First-principles data

With GGA-PBEsol, we obtain for AuLaO2 [R-3m, rhombohedral] (pressurized to 8 GPa) a static k value of 12.0.
Calculations on SnLi2Na2O4 [C2/m, monoclinic] with GGA-PBEsol yield a static k value of 7.7.
With r²SCAN, we obtain for SnCaF6 [Fm-3m, cubic] a static k value of 4.4.
Calculations on ilmenite NbNaO3 (+2% (0001) biaxial strain, out-of-plane dimension fixed) with GGA-PBEsol yield a static k value of 15.6. When unstrained NbNaO3 (Pbcm) is measured, the static permittivity is 600 (single crystal).